Calculated properties

Q: What does LAK on r2SCAN geometries give for an O atom (bonded to 1 In and 2 Ga; 2.50 Å from the defect) at an O vacancy holding one H (charge -1; as H on metal; the missing O was bonded to 1 In, 2 Ga and 1 Zn; nearest metals Ga at 1.9 Å, Ga at 2.2 Å, In at 2.3 Å, Ga at 2.9 Å and Zn at 3.0 Å) in amorphous InGaZnO₄ with a low mass density of 4.75 g cm⁻³ (remark: such values missed their lab check; a learned potential made the glass; metals trap two of the electrons, and in HSE06 such forms are almost never as stable as charge +1)?
A: The ¹⁷O NMR quadrupolar coupling parameter C_Q is 4.99 MHz.